{"compound": "Zr₂Nb₂AlGa", "space_group": "Cmcm, #63", "method": "HSE06", "remark": "doubtful: the cell and its end members may not have kept one structure", "alloy formation enthalpy from the I4/mmm parent compounds ZrNbGa and ZrNbAl [meV atom⁻¹]": 1.825}